DFT results

Calculations on O on N's site next to P on Si's site in β-Si3N4 [P63/m] (charge 0, on the N site with 3 Si at 1.73 Å) with DFT-r2SCAN (remark: such values missed their lab check) yield an initial-state N 1s core-level binding energy shift relative to the pristine crystal for an atom 4.1 Å from the defect center of -0.03 eV and an initial-state N 1s core-level binding energy shift relative to the pristine crystal for an atom 4.3 Å from the defect center of -0.15 eV.

Calculations on Si_N in wurtzite aluminum nitride (q = -1) with DFT-r2SCAN (remark: such values missed their lab check) yield a mean N 1s BE shift vs. defect-free bulk in the initial-state approximation (3 atoms 3.2 Å from the defect centre, lower-valued of 2 groups at this distance) of -0.65 eV and a nitrogen 1s initial-state chemical shift in binding energy, referenced to the perfect lattice and averaged over the 7 atoms in the higher-valued of 2 distinct sets lying 3.2 Å from the centre of the defect of -0.59 eV.

Calculations on a nearest-neighbor V_N–As_N pair in alpha-gallium nitride (q = -1) with DFT-r2SCAN (remark: such values missed their lab check) yield an initial-state N 1s core-level shift (CLS) in binding energy vs. pristine bulk, mean over 4 atoms 2.9 Å from the defect centre of -0.61 eV, an initial-state N 1s core-level shift (CLS) in binding energy vs. pristine bulk, mean over 2 atoms 3.4 Å from the defect centre of -0.20 eV, an initial-state N 1s core-level binding energy shift relative to the pristine crystal for an atom 4.1 Å from the defect center of -0.73 eV, an initial-state N 1s core-level shift (CLS) in binding energy vs. pristine bulk, mean over 2 atoms 4.2 Å from the defect centre of -0.53 eV and an initial-state N 1s core-level shift (CLS) in binding energy vs. pristine bulk, mean over 2 atoms 4.4 Å from the defect centre of -0.27 eV.